| Compound | System | Method | Remark | Result |
|---|---|---|---|---|
| Y adatom on free-standing tetravacancy graphene (missing one C and its 3 nearest neighbours) | adatom at its adsorption site, supercell with 68 sheet atoms | r²SCAN+rVV10 | - | work function of the face carrying the atom 3.80 eV |
| amorphous InGaZnO4 | O vacancy (charge +1; the missing O was bonded to 1 In, 1 Ga and 2 Zn; nearest metals Zn at 1.6 Å, Ga at 1.9 Å, Zn at 2.3 Å, In at 3.0 Å and Ga at 3.2 Å) | r²SCAN | not checked against measurements; a learned potential made the glass; the structure isn't a minimum in HSE06; this form is never the stable one in HSE06 | second-moment width √M2 of the full In, Ga and H ESR hyperfine envelope 45.8 mT; overall ESR hyperfine broadening from In, Ga and H nuclei (standard deviation σ, single dominant nucleus excluded) 11.6 mT; participation ratio (PR) of the spin density as a fraction of a roughly 170-atom cell 0.049 |
| dissociation of adsorbed CCHCHCHCHCC into adsorbed CCCHCHCHCC and H on Mo(110) | - | harmonic transition-state theory on RPBE//rev-vdW-DF2 | - | log10(kf/s⁻¹) at 200 °C 4.2; log10(kf/s⁻¹) at 300 °C 5.8; log10(kf/s⁻¹) at 400 °C 6.9; base-10 logarithm of the per-site reverse rate constant in s⁻¹ at 300 °C and unit coverages 3.2 |
| gas-phase dissociation Li(MeCp) → Li + MeCp | - | CCSD(T)//ωB97X-D3(BJ) | not checked against measurements | dissociation energy at 0 K 3.56 eV |
| Si(111), with one F on each top Si atom | etch step (*Si)3SiF + HF(g) → (*Si)2SiF2 + *SiH (HF breaking the Si-Si back bond), 1.15 nm² cell | transition-state theory on RPBE//r²SCAN+rVV10 | r2SCAN+rVV10 missed its lab check on barriers | log10 r (r in s⁻¹ per free site) from the gas phase at 1 Torr, 25 °C -28.4; log10 r (r in s⁻¹ per free site) from the gas phase at 1 Torr, 250 °C -15.0; log10 r (r in s⁻¹ per free site) from the gas phase at 1 Torr, 600 °C -7.7 |
| clean AlN(10-10) | F atom (bonded to S, and to Al of the surface) of intact adsorbed SF6, coverage = 1.08/nm2 | r²SCAN+rVV10 | at best metastable, as a reacted form is lower | fluorine–sulfur bond length 1.65 angstrom; distance from adsorbate F to the bonded surface Al atom 2.13 angstrom; Δz above the uppermost heavy atom of the adsorbate-free surface 1.8 angstrom |
| amorphous In2O3 | In atom (bonded to 5 O; 3.55 Å from the defect) at interstitial H (charge -1; as a hydroxyl; nearest metals In at 2.6 Å, In at 2.7 Å, In at 2.8 Å, In at 2.9 Å and In at 2.9 Å) | r²SCAN | such values missed their lab check, which had only other elements; a learned potential made the glass; it may ionize in a larger cell; metals trap two of the electrons, and in HSE06 such forms are almost never as stable as charge +1; includes a lasting rearrangement of the glass | ¹¹⁵In quadrupolar coupling constant C_Q 277 MHz; quadrupolar asymmetry 0.57 |
| gas-phase ligand exchange Pt(CH3)2(cod) + AlH3 → PtH(CH3)(cod) + AlH2(CH3) | cod: 1,5-cyclooctadiene | PBE0-D3(BJ)//ωB97X-D3(BJ) | not checked against measurements; one step's saddle wasn't found in DFT | relative enthalpy ΔH of the singlet TS in step 1 of 2 at 298 K (separated reactants as zero) -61.5 kJ/mol |